Sr3Sn12PSe14 (C2, no. 5) | HSE | theoretical widest gap near the Fermi level: 0.459 eV | theoretical gap between filled and empty levels: 0.000 eV